DFT results

| Formula | Case | Method | Remark | Gibbs adsorption energy within the harmonic approximation at 200 °C and 10 Pa [eV] | Gibbs adsorption energy within the harmonic approximation at 300 °C and 10 Pa [eV] | Gibbs adsorption energy within the harmonic approximation at 400 °C and 10 Pa [eV] |
|---|---|---|---|---|---|---|
| SiBr2(CH3)2/Mo(110) | - | r²SCAN+rVV10//rev-vdW-DF2 | the same calculation in rev-vdW-DF2 missed its lab check on binding energies | 0.20 | 0.45 | 0.70 |
| MeCpH adsorbed on Ru(0001) | MeCpH: 1-methylcyclopentadiene | optB88-vdW//rev-vdW-DF2 | the same calculation in rev-vdW-DF2 missed its lab check on binding energies | -0.87 | -0.58 | -0.30 |
| TiI4 on Si-terminated C54-TiSi2(111) | - | r²SCAN+rVV10//rev-vdW-DF2 | the same calculation in rev-vdW-DF2 missed its lab check on binding energies; some starts fell apart, so it may be short-lived | -0.06 | 0.21 | 0.48 |
| C2H6 on the Mo/Si-terminated (110) surface of tetragonal MoSi2 | - | r²SCAN+rVV10//rev-vdW-DF2 | the same calculation in rev-vdW-DF2 missed its lab check on binding energies | 0.62 | 0.82 | 1.02 |
| Al(CH3)3 adsorbed on Rh(111) | - | RPBE//rev-vdW-DF2 | the same calculation in rev-vdW-DF2 missed its lab check on binding energies | 0.50 | 0.78 | 1.05 |
| SiHF3 adsorbed on Ir(211) | - | rev-vdW-DF2 | this method missed its lab check on binding energies | 0.83 | 1.04 | 1.25 |